## InGaZnO4 in the amorphous phase, O atom (neighbours Ga at 1.86 Å (which has 4 O), Zn at 1.97 Å (4 O), In at 2.10 Å (4 O); 3.23 Å from the defect) at an O vacancy (charge +1; the missing O was bonded to 2 In and 1 Ga; nearest metals In at 2.1 Å, In at 2.2 Å, Ga at 3.0 Å, In at 3.2 Å and Ga at 3.5 Å)
HSE06 on r²SCAN geometries results
remark: a learned potential made the glass; it may ionize in a larger cell; this form is never the stable one in HSE06
s contribution to the local spin moment in the PAW sphere: 0.005 electrons
spin-up minus spin-down p occupancy of the atom's PAW sphere: 0.050 electrons